According to r2SCAN+rVV10, one Sn atom on free-standing monolayer 1T-TiS2 with two S vacancies, one in each face and as close as they can be (at its deepest site) (remark: the spin state depends on the k-mesh) has a Hirshfeld magnetic moment of Sn of 0.04 μ_B and a net magnetic moment (spin) of 3.99 μ_B.

According to GGA-PBEsol, C at the Σ27 (115)[1-10] symmetric tilt grain boundary in fcc Cu (GB solute coverage = 1.0 atoms nm⁻²) (remark: the same calculation in r2SCAN missed its lab check; may depend on the cell's size) has a solute segregation energy from its most stable site in bulk Cu to the most favourable segregation site (negative for exothermic segregation) of -0.59 eV.

According to PBE0-D3(BJ)//ωB97X-D3(BJ), the gas-phase dissociative ionization e⁻ + GeH3(OtBu) → GeH3⁺ + OtBu + 2 e⁻ (remark: not checked against measurements) has a thermochemical onset at 0 K of 11.55 eV.

At the ωB97M-V//ωB97X-D3(BJ) level, the gas-phase ion-pair formation e⁻ + GaH(NEtMe) → Ga(NEtMe)⁺ + H⁻ + e⁻ (remark: not checked against measurements) shows a thermochemical onset at 0 K of 7.78 eV.

At the r²SCAN level, near-interface H interstitial in SiO2/Si(110) (1.5 Å into the Si from interface 1, bonded to 2 Si at charge +1, bonded to 1 Si at charge -1, Fermi level at the VBM of Si, against H2 molecules) (remark: one site in one model; its depth differs with its charge; not checked against measurements) shows a defect formation energy in charge state -1 of 2.12 eV.

At the ωB97M-V//ωB97X-D3(BJ) level, the electron-attachment-induced cleavage of vapor-phase TaF2(NH2) into neutral TaF(NH2) and the atomic fluorine anion (remark: not checked against measurements; a ground state's spin is unsure) shows a thermochemical onset at 0 K of 3.19 eV.

At the HSE level, the P_i defect in baddeleyite (zirconia) (remark: a lower state may be missing; this method missed its lab check) shows a maximum stable charge state of 5 e and a lower limit of the stable charge states of -3 e.

According to PBEsol at r2SCAN's lattice, the As_Si–C_i pair in diamond cubic silicon (space group Fd-3m) (charge +1, C1 symmetry, local vibrational mode: the highest of 2) has a harmonic vibrational frequency (64-site supercell, single k-point) of 981 cm^-1.

At the B2GP-PLYP-D3(BJ)//ωB97X-D3(BJ) level, the gas-phase dissociative ionization e⁻ + SiH(NEt2) → Si(NEt2) + H⁺ + 2 e⁻ (remark: not checked against measurements) shows a thermochemical onset at 0 K of 16.71 eV.

According to transition-state theory on rev-vdW-DF2//r2SCAN+rVV10 (no better than guessing on published processes), the initial uptake of bis(ethylcyclopentadienyl)ruthenium after the inhibitor pyrrole (100 Pa; a full layer wherever it stays) on pristine TiN(100) compared to amorphous Si3N4 bearing NH2 (4.3 nm⁻²) and NH (4.3 nm⁻²) (precursor partial pressure 10 Pa) (remark: this method missed its lab check on sticking probabilities; first steps on ideal surfaces, not a film's selectivity; one patch of a glass that a learned potential made; the limits are for a further step that takes 1 s or no time; the slab has a lower form; this approach missed its lab check on selectivity; uptake on Si3N4 is rough; uptake on TiN(100) is rough) has a lower bound on log10 of the TiN(100):Si3N4 uptake-rate ratio at 150 °C of -13.9, a lower bound on log10 of the TiN(100):Si3N4 uptake-rate ratio at 250 °C of -13.7, a lower bound on log10 of the TiN(100):Si3N4 uptake-rate ratio at 350 °C of -13.5, a log10 of the TiN(100)/Si3N4 uptake rate ratio, upper limit, at 150 °C of -6.7, a log10 of the TiN(100)/Si3N4 uptake rate ratio, upper limit, at 250 °C of -5.3 and a log10 of the TiN(100)/Si3N4 uptake rate ratio, upper limit, at 350 °C of -4.4.

According to r²SCAN, In2O3 (Ia-3) doped with tin to 9.5×10²⁰ cm⁻³ (3.12% of the indium sites) (dopants: neutral and periodic, site neighbors: 6 O, lattice: undoped r2SCAN, site symmetry: -3, SOC: off) (remark: not checked against measurements; another form is close in energy, and other methods may prefer it) has a penetration of the Fermi level into the conduction band of the impurity-free host with as many electrons in a uniform positive background of 1.212 eV.

At the harmonic transition-state theory on RPBE//rev-vdW-DF2 level, the reaction Ni(iPr-amd)2* → Ni(CH3CH(CH2)NC(CH3)NCH(CH3)CH3)(iPr-amd)* + H* on Al/Ni-terminated NiAl(110) (iPr-amd: N,N'-diisopropylacetamidinate) (remark: the reactant is unbound in this method, so this means little) shows a log10 of the rate constant of the forward reaction in s⁻¹ at 200 °C of 1.0, a log10 of the rate constant of the forward reaction in s⁻¹ at 300 °C of 3.1 and a log10 of the rate constant of the forward reaction in s⁻¹ at 400 °C of 4.5.